{"compound": "clean Cu(111) surface", "system": "bis(ethylcyclopentadienyl)ruthenium adsorbed on a full inhibitor layer of 1,2-ethanedithiol (bound by ethanedithiol → C2H5S2* + ½ H2; 6.1 per nm²), 1.48 nm² slab cell, gas phase at 10 Pa", "method": "transition-state theory on r²SCAN+rVV10", "remark": "not checked against measurements; with estimated vibrations", "log10 of the fractional coverage of physisorbed or chemisorbed intact molecules in equilibrium with the gas at 250 °C, not counting reactions": -8.1}
{"compound": "clean TiN(100) surface", "system": "MoCl5 adsorbed on a full inhibitor layer of 2,2,6,6-tetramethyl-3,5-heptanedione (enol) (bound by Hthd → C11H19O2* + ½ H2; 1.7 per nm²), 1.78 nm² slab cell, gas phase at 10 Pa", "method": "transition-state theory on optB88-vdW//r²SCAN+rVV10", "remark": "not checked against measurements; with estimated vibrations", "log10 of the fractional coverage of physisorbed or chemisorbed intact molecules in equilibrium with the gas at 400 °C, not counting reactions": 0.0}
{"compound": "clean Mo(110) surface", "system": "tris(tert-butoxy)(hydroxy)silane adsorbed on a full inhibitor layer of aniline (bound by aniline → C6H6N* + ½ H2; 2.6 per nm²), 1.54 nm² slab cell, gas phase at 10 Pa", "method": "transition-state theory on optB88-vdW//r²SCAN+rVV10", "remark": "not checked against measurements; with estimated vibrations", "log10 of the fractional coverage of physisorbed or chemisorbed intact molecules in equilibrium with the gas at 250 °C, not counting reactions": -5.3}
{"compound": "(110) face of silicon in which every outermost atom carries one hydrogen atom", "system": "RuO4 adsorbed, 1.25 nm² slab cell, gas phase at 10 Pa", "method": "transition-state theory on rev-vdW-DF2//r²SCAN+rVV10", "remark": "not checked against measurements; a lower, reacted state exists; an electron probably moves on adsorption", "log10 of the fractional coverage of physisorbed or chemisorbed intact molecules in equilibrium with the gas at 250 °C, not counting reactions": -8.6}
{"compound": "clean W(110) surface", "system": "MoO2Br2 adsorbed on a full inhibitor layer of butanethiol (bound by BuSH → C4H9S* + ½ H2; 6.1 per nm²), less one molecule per cell,, 1.48 nm² slab cell, gas phase at 10 Pa", "method": "transition-state theory on rev-vdW-DF2//r²SCAN+rVV10", "remark": "not checked against measurements; it binds more strongly between the inhibitors; the adsorbed precursor is ionized, so this holds only at about one per cell; the reference layer relaxed to a lower form; with estimated vibrations", "log10 of the fractional coverage of physisorbed or chemisorbed intact molecules in equilibrium with the gas at 400 °C, not counting reactions": -7.4}
{"compound": "HfO2 (amorphous, 6.7 surface F per nm²)", "system": "bis(ethylcyclopentadienyl)ruthenium adsorbed on a full inhibitor layer of aniline (bound by aniline → aniline*; 3.3 per nm²), 1.19 nm² slab cell, gas phase at 10 Pa", "method": "transition-state theory on r²SCAN+rVV10", "remark": "not checked against measurements; one patch of a glass that a learned potential made; the slab has a lower form; with estimated vibrations", "log10 of the fractional coverage of physisorbed or chemisorbed intact molecules in equilibrium with the gas at 250 °C, not counting reactions": -7.0}
{"compound": "bare Ru(0001)", "system": "HfCl4 adsorbed on a full inhibitor layer of benzenethiol (bound by PhSH → C6H5S* + ½ H2; 1.9 per nm²), less one molecule per cell,, 1.57 nm² cell, gas at 10 Pa", "method": "transition-state theory on r²SCAN+rVV10", "remark": "not checked against measurements; with estimated vibrations", "log10 of the fractional coverage of physisorbed or chemisorbed intact molecules in equilibrium with the gas at 250 °C, not counting reactions": 0.0}
{"compound": "(101) face of α-cristobalite (SiO2) bearing 4.9 single silanol groups per square nanometer", "system": "(cyclopentadienyl)tris(dimethylamido)hafnium adsorbed, 1.63 nm² slab cell, gas phase at 10 Pa", "method": "transition-state theory on rev-vdW-DF2//r²SCAN+rVV10", "remark": "not checked against measurements", "log10 of the fractional coverage of physisorbed or chemisorbed intact molecules in equilibrium with the gas at 250 °C, not counting reactions": -6.9}
{"compound": "amorphous MoO3 surface bearing 4.1 OH groups per square nanometer, a model of the native oxide on Mo metal", "system": "H2 adsorbed on a full inhibitor layer of acetic acid (bound by AcOH + OH* → C2H3O2* + H2O; 4.1 per nm²), 1.46 nm² slab cell, gas phase at 10 Pa", "method": "transition-state theory on r²SCAN+rVV10", "remark": "this method missed its lab check on layers' densities and losses; one patch of a glass that a learned potential made; the reference surface relaxed to a lower form", "log10 of the fractional coverage of physisorbed or chemisorbed intact molecules in equilibrium with the gas at 250 °C, not counting reactions": -7.7}
{"compound": "amorphous Ta2O5 with 4.7 OH per nm² on which Ru(chd)(CO)3 has adsorbed as Ru(chd)(CO)2* with release of CO", "system": "H2 adsorbed, 1.27 nm² slab cell, gas phase at 10 Pa", "method": "transition-state theory on optB88-vdW//r²SCAN+rVV10", "remark": "not checked against measurements; one patch of a glass that a learned potential made; the precursor's own reaction is doubtful; the slab has a lower form", "log10 of the fractional coverage of physisorbed or chemisorbed intact molecules in equilibrium with the gas at 250 °C, not counting reactions": -7.3}
{"compound": "amorphous Si3N4 with 4.3 NH2 and 4.3 NH per nm², carrying the product of RuCpEt(CO)2 → RuC9H10O2* (with new covalent bonds)", "system": "H2 adsorbed, 1.16 nm² slab cell, gas phase at 10 Pa", "method": "transition-state theory on r²SCAN+rVV10", "remark": "not checked against measurements; one patch of a glass that a learned potential made; the reference surface relaxed to a lower form; the slab has a lower form", "log10 of the fractional coverage of physisorbed or chemisorbed intact molecules in equilibrium with the gas at 250 °C, not counting reactions": -7.9}